{"compound": "(100) Nb8Ir surface", "space_group": "#139", "system": "9.7 Å slab", "method": "hybrid DFT (HSE06)", "calculated band gap [eV]": 0.00}
{"compound": "(101) SrSc4Zn5 surface", "space_group": "#123", "system": "10.0 Å slab", "method": "r2SCAN+SOC", "calculated band gap [eV]": 0.00}
{"compound": "SrSnS3", "space_group": "R-3", "system": "(11-20) surface, 13.6 Å film", "method": "HSEsol", "calculated band gap [eV]": 2.15}
{"compound": "TaVIrCo2", "space_group": "#65", "method": "DFT (r2SCAN)", "calculated band gap [eV]": 0.00}